Simulation summary

At the r2SCAN level, Ta3NbN4O4 (Cm) (+3% biaxial strain in the (001) plane) shows an average in-plane stress (σ_xx + σ_yy)/2 (tensile > 0) of 12.88 GPa.